Calculated properties

* KTl2SbBr6 (R3): r²SCAN+rVV10 me* 1.70 m_0
* Ba2AmTaO6 (C2/m): r2SCAN meta-GGA me* 4.00 m_0